formula	system	functional	work function [eV]
CoFe5Ni4	(110) slab, about 8 Å thick ({310} on the underlying tetragonal axes), with Pt for the outermost Fe	rev-vdW-DF2	4.89